DFT results

With DFT-HSE06, we obtain for CuSnZnMnSe4 in C2, #5 a V/N of 25.5 Å³ per atom.

Calculations on W2Mo9 in C2/m with SevenNet-l3i5 (machine-learned potential) yield a formation energy from the elements of -0.02 eV/atom.

Calculations on Sc7MoN8 in Fmmm, #69 (close pair) with DFT-HSE06 (remark: doubtful: it includes the strain energy of another functional's geometry) yield an E_int of the pair (< 0 for attraction) of -1.467 eV.

Calculations on a (001)-oriented surface of diiron phosphide (Fe2P) in Pnma, #62 (12.9 Å film) with DFT-PBEsol yield an electronic DOS in a window of about ±0.2 eV centered on the Fermi energy of 0.923 states/eV per atom, a spin polarization ratio near the Fermi energy of -21.89 % and a largest on-site spin moment of 2.240 μ_B.

With DD-r2SCANH, we obtain for zinc replacing boron in lithium tetracyanoborate (LiBC4N4) in P-43m, #215 (1 in 4) a total magnetic moment per cell of 1 μ_B and a largest on-site spin moment of 0.102 μ_B.

With DFT-PBEsol, we obtain for a neutral missing phosphorus atom in Ga2PBi in I-42d, #122 (32-atom cell) a calculated HOMO-LUMO gap of 0.000 eV.

With r2SCAN+D3(BJ), we obtain for a neutral silver self-interstitial in AgCu2BiF8 in I422, #97 (24-atom cell) a total magnetic moment per cell of 3 μ_B and a largest on-site spin moment of 0.605 μ_B.

Calculations on vanadium replacing molybdenum (site 3 of 5) in W3Mo5 in Pmm2, #25 (1 in 20) with SOGGA (remark: doubtful: it includes the strain energy of another functional's geometry) yield an energy of substitution of -0.45 eV.